Calculated properties

* L12 triiron aluminide: DFT-r2SCAN net moment 1.80 μB/atom; vs experiment: Fe3Al (Fm-3m): saturation moment per atom 1.3 μB
* tetragonal FePtNi$_{2}$ (P4/mmm, No. 123): SCAN net moment 1.33 μB/atom
* γ-dinickel orthosilicate, biaxial ε$_{∥}$ = +1.5%, (111) plane: TASK net moment 0.57 μB/atom
* cubic V$_{3}$Hg (Pm-3n, No. 223): DFT (LDA) net moment 0.23 μB/atom
* monoclinic Mn$_{3}$ZnS$_{2}$Te$_{2}$ (Pm, No. 6), +3.6% shear deformation between [001] and [010]: DFT-r2SCAN net moment 0.00 μB/atom
* wurtzite MnO (P63mc): SCAN+rVV10 (remark: not the ground state) net moment 2.50 μB/atom
* Co3CuAl2 (P4mm): DFT-r2SCAN net moment 0.64 μB/atom
* cubic ScZrMn$_{4}$ (F-43m, No. 216): DFT-PBEsol net moment 0.31 μB/atom
* monoclinic MgCdVO$_{4}$ (Cm, No. 8): mTASK net moment 0.14 μB/atom
* triclinic CuGeF$_{6}$ (P-1, No. 2), biaxial ε$_{∥}$ = -0.5%, (001) plane: MS-B86bl net moment 0.12 μB/atom
* orthorhombic CaCoOS (Cmc2$_{1}$, No. 36), +3% shear deformation between [010] and [100]: DFT-PBEsol net moment 0.00 μB/atom
* cubic ZrFe$_{4}$Au (F-43m, No. 216), biaxial ε$_{∥}$ = -1.5%, (001) plane: HISS net moment 1.76 μB/atom
* cubic VRhSb (F-43m, No. 216), pressure: 5 GPa: DFT-r2SCAN net moment 0.33 μB/atom
* tetragonal CaCrMnP$_{2}$ (I-4m2, No. 119): TM net moment 0.67 μB/atom
* FeAl (Imma), +2% biaxial strain in the (001) plane: DFT-r2SCAN net moment 1.12 μB/atom
* tetragonal MoPt$_{3}$Al$_{2}$ (P4/mmm, No. 123), same cell size and shape as MoRu$_{3}$Al$_{2}$: HSE12s net moment 0.18 μB/atom